First-principles data

| crystal | symmetry | theory | ρ_calc [g/cm^3] | decomposition energy ΔEd (compound minus competing phases) [meV per atom] | atomization energy per atom [eV per atom] | density of states at the Fermi level [per eV per atom] |
|---|---|---|---|---|---|---|
| hexagonal V₂SiB₂ | P6̄m2 | r2SCAN | 5.01 | 84 | 5.95 | 0.45 |
| tetragonal InNi₂Ti₂ | P4/mbm | PBE | 7.21 | -66 | 4.89 | 0.62 |